DFT results

a P4mm KNbO₃(001) ferroelectric capacitor with VO₂-terminated SrVO₃(001) top and bottom electrodes in short circuit (17 cation layers, KO-terminated, cubic perovskite SrVO₃ strained to match the film, abrupt interfaces, single domain) was studied in r²SCAN+rVV10 (remark: not checked against measurements; carriers spilled into the film in r2SCAN+rVV10, so barriers and fields reflect a pinned band edge, not the interface), where its out-of-plane polarisation at the film centre normalised to the bulk value equals 94 %. Within r²SCAN+rVV10, a shorted capacitor of wurtzite Al0.67Sc0.33N (0001) on Ti-ended TiN(111) and under Ru(0001) (8 cation planes thick, ordered alloy with zigzag chains of the rarer cation, rock-salt TiN and hcp Ru strained to fit the film, abrupt single-domain model, polarized toward the top interface) (remark: not checked against measurements; the bottom electrode is strained by up to 5.6%) is found to have an out-of-plane polarisation at the film centre normalised to the bulk value of 105 %. Within r²SCAN+rVV10, a polar tetragonal (P4mm) BaTiO₃(001) slab between the (001) faces of two short-circuited platinum electrodes (21 cation planes thick, ending in TiO2, fcc Pt strained to fit the film, abrupt single-domain model) (remark: not checked against measurements; carriers spilled into the film in r2SCAN+rVV10, so barriers and fields reflect a pinned band edge, not the interface) is found to have an out-of-plane polarisation at the film centre normalised to the bulk value of 83 %. Within r²SCAN+rVV10, a ferroelectric Pca2_1 Hf₀.₅Zr₀.₅O₂(001) film sandwiched between C-terminated TiC(111) electrodes under short-circuit conditions (8 cation planes thick, ordered alloy, rock-salt TiC strained to fit the film, single domain, polarization counted from cubic fluorite) (remark: not checked against measurements; an electrode reconstructed; an interface reacted) is found to have an out-of-plane polarisation at the film centre normalised to the bulk value of 108 %. Within r²SCAN+rVV10, a short-circuited metal-insulator-metal stack (metal: Pt(111), insulator: wurtzite Al₀.₆₇Sc₀.₃₃N(0001)) (8 cation planes thick, ordered alloy with zigzag chains of the rarer cation, fcc Pt strained to fit the film, abrupt single-domain model, with 2/3 N added for each outermost cation at its top interface, polarized toward the top interface) (remark: not checked against measurements) is found to have an out-of-plane polarisation at the film centre normalised to the bulk value of 101 %. a shorted metal-ferroelectric-metal structure of Pca2_1 Hf₀.₅Zr₀.₅O₂(001) with Mo(110) as top and bottom electrodes (8 cation planes thick, ordered alloy, bcc Mo strained to fit the film, abrupt single-domain model, polarization counted from cubic fluorite, with W in place of all the outermost cations and 1 O added for each outermost cation at its top interface, polarized toward the top interface) was studied in r²SCAN+rVV10 (remark: not checked against measurements), where its out-of-plane polarisation at the film centre normalised to the bulk value equals 99 %. a wurtzite-type Al₀.₆₇Sc₀.₃₃N(0001) capacitor with Ti-terminated TiN(111) electrodes at zero bias (6-cation-layer film, minority cations ordered in zigzag chains, NaCl-type TiN electrodes strained to the film's lattice, monodomain, sharp interfaces) was studied in r²SCAN+rVV10 (remark: not checked against measurements; the electrode is strained by up to 5.6%; the film is so thin that its interfaces distort its middle), where its out-of-plane polarisation at the film centre normalised to the bulk value equals 106 %. a short-circuited metal-insulator-metal stack (metal: Mo(110), insulator: wurtzite Al₀.₆₇Sc₀.₃₃N(0001)) (8 cation planes thick, ordered alloy with zigzag chains of the rarer cation, bcc Mo strained to fit the film, abrupt single-domain model, with 1 N added for each outermost cation at its top interface, polarized away from the top interface) was studied in r²SCAN+rVV10 (remark: not checked against measurements; an electrode reconstructed), where its out-of-plane polarisation at the film centre normalised to the bulk value equals 96 %. a (001)-oriented ferroelectric KNbO₃ film (P4mm) sandwiched between short-circuited cobalt-terminated CoAl(001) electrodes (thickness 17 cation planes, terminated by NbO₂, CoAl in the CsCl structure strained to match the ferroelectric, abrupt junctions, single-domain state) was studied in r²SCAN+rVV10 (remark: not checked against measurements; carriers spilled into the film in r2SCAN+rVV10, so barriers and fields reflect a pinned band edge, not the interface), where its out-of-plane polarisation at the film centre normalised to the bulk value equals 64 %. Within r²SCAN+rVV10, a polar tetragonal (P4mm) BaTiO₃(001) slab between the (001) faces of two short-circuited rhodium electrodes (17 cation planes thick, ending in BaO, fcc Rh strained to fit the film, abrupt single-domain model) (remark: not checked against measurements) is found to have an out-of-plane polarisation at the film centre normalised to the bulk value of 109 %. Within r²SCAN+rVV10, a short-circuited metal-insulator-metal stack (metal: Cr(111), insulator: wurtzite Al₀.₇₅Sc₀.₂₅N(0001)) (8-cation-plane alloy film, zigzag-chain minority-cation order, Cr (bcc) strained to match, abrupt contacts, single-domain state) (remark: not checked against measurements; the electrode is strained by up to 7.1%; an electrode reconstructed) is found to have an out-of-plane polarisation at the film centre normalised to the bulk value of 99 %. Within r²SCAN+rVV10, a ferroelectric Pca2_1 Hf₀.₅Zr₀.₅O₂(001) film sandwiched between Nb-terminated NbN(111) electrodes under short-circuit conditions (NaCl-type NbN strained onto a cation-ordered film of 8 cation planes, sharp-interface monodomain model, polarization relative to the cubic CaF₂-type structure) (remark: not checked against measurements; an electrode reconstructed) is found to have an out-of-plane polarisation at the film centre normalised to the bulk value of 88 %. the short-circuited MoN/wz-AlN/MoN heterostructure (N-terminated electrodes, all layers (0001)-oriented) (thickness = 8 cation planes, misfit strain applied to the NiAs-type MoN electrodes, abrupt interfaces and a single domain assumed) was studied in r²SCAN+rVV10 (remark: not checked against measurements; an electrode reconstructed), where its out-of-plane polarisation at the film centre normalised to the bulk value equals 102 %. a wurtzite-type Al₀.₆₇Sc₀.₃₃N(0001) capacitor with Hf-terminated HfN(111) electrodes at zero bias (8-cation-layer film, minority cations ordered in zigzag chains, NaCl-type HfN electrodes strained to the film's lattice, monodomain, sharp interfaces) was studied in r²SCAN+rVV10 (remark: not checked against measurements; a band edge is near the Fermi level in r2SCAN+rVV10, so carriers may spill into the film), where its out-of-plane polarisation at the film centre normalised to the bulk value equals 97 %. a shorted metal-ferroelectric-metal structure of Pca2_1 Hf₀.₅Zr₀.₅O₂(001) with W(110) as top and bottom electrodes (t = 8 cation layers, ordered alloy, bcc W strained to film, monodomain, abrupt interfaces, P = 0 for cubic fluorite, +1/2 H per outermost cation at top interface, P down (away from top)) was studied in r²SCAN+rVV10 (remark: not checked against measurements), where its out-of-plane polarisation at the film centre normalised to the bulk value equals 104 %. Within r²SCAN+rVV10, a shorted capacitor of wurtzite Al0.67Sc0.33N (0001) between Ta(110) electrodes (8 cation planes thick, ordered alloy with zigzag chains of the rarer cation, bcc Ta strained to fit the film, single domain) (remark: not checked against measurements; the electrode is strained by up to 5.2%; an interface reacted) is found to have an out-of-plane polarisation at the film centre normalised to the bulk value of 101 %. the short-circuited MoN/wz-GaN/MoN heterostructure (Mo-terminated electrodes, all layers (0001)-oriented) (8 cation planes thick, NiAs-type MoN strained to fit the film, single domain) was studied in r²SCAN+rVV10 (remark: not checked against measurements; an interface reacted; carriers spilled into the film in r2SCAN+rVV10, so barriers and fields reflect a pinned band edge, not the interface), where its out-of-plane polarisation at the film centre normalised to the bulk value equals 101 %. a shorted capacitor of wurtzite AlN (0001) between Si-ended NiSi2(111) electrodes (8 cation planes thick, fluorite-type NiSi2 strained to fit the film, abrupt single-domain model) was studied in r²SCAN+rVV10 (remark: not checked against measurements; the electrode is strained by up to 5.8%; an electrode reconstructed), where its out-of-plane polarisation at the film centre normalised to the bulk value equals 102 %. a short-circuited metal-insulator-metal stack (metal: Rh(111), insulator: wurtzite Al₀.₆₇Sc₀.₃₃N(0001)) (8 cation layers, ordered zigzag chains of the minority cation, mismatch taken up by straining the fcc Rh, abrupt interfaces, no domain walls) was studied in r²SCAN+rVV10 (remark: not checked against measurements), where its out-of-plane polarisation at the film centre normalised to the bulk value equals 100 %. Within r²SCAN+rVV10, a P4mm KNbO₃(001) ferroelectric capacitor with NiO₂-terminated LaNiO₃(001) top and bottom electrodes in short circuit (17 cation layers, KO-terminated, cubic perovskite LaNiO₃ strained to match the film, abrupt interfaces, single domain) (remark: not checked against measurements; carriers spilled into the film in r2SCAN+rVV10, so barriers and fields reflect a pinned band edge, not the interface) is found to have an out-of-plane polarisation at the film centre normalised to the bulk value of 76 %. a TiC(001)/P4mm-KNbO₃(001)/TiC(001) capacitor under short-circuit boundary conditions (17 cation planes thick, ending in NbO2, rock-salt TiC strained to fit the film, abrupt single-domain model) was studied in r²SCAN+rVV10 (remark: not checked against measurements; the electrode is strained by up to 8.1%; carriers spilled into the film in r2SCAN+rVV10, so barriers and fields reflect a pinned band edge, not the interface), where its out-of-plane polarisation at the film centre normalised to the bulk value equals 80 %. Within r²SCAN+rVV10, a shorted metal-ferroelectric-metal structure of Pca2_1 Hf₀.₅Zr₀.₅O₂(111) with Ru(0001) as top and bottom electrodes (6 cation planes thick, ordered alloy, hcp Ru strained to fit the film, abrupt single-domain model, polarization counted from cubic fluorite, with Nb in place of all the outermost cations and 1/2 O added for each outermost cation at its top interface, polarized toward the top interface) (remark: not checked against measurements; the film became distorted at an interface) is found to have an out-of-plane polarisation at the film centre normalised to the bulk value of 110 %. Within r²SCAN+rVV10, a shorted capacitor of polar (Pca21) Hf0.5Zr0.5O2 (001) between Zr-ended ZrN(111) electrodes (8 cation planes thick, ordered alloy, rock-salt ZrN strained to fit the film, abrupt single-domain model, polarization counted from cubic fluorite) (remark: not checked against measurements; the electrode is strained by up to 6.7%; a band edge is near the Fermi level in r2SCAN+rVV10, so carriers may spill into the film) is found to have an out-of-plane polarisation at the film centre normalised to the bulk value of 85 %.